[transition-state theory on optB88-vdW//r²SCAN+rVV10] amorphous SiO2 with 4.1 OH per nm², carrying the product of O-H* + RuCp2 → O-Ru(C5H5)* + CpH, H2 adsorbed, simulation cell cross-section 1.45 nm² (remark: not checked against measurements; one patch of a glass that a learned potential made; the precursor's own reaction is doubtful; the slab has a lower form): log10[k_des,mol (s⁻¹)] at 150 °C = 12.6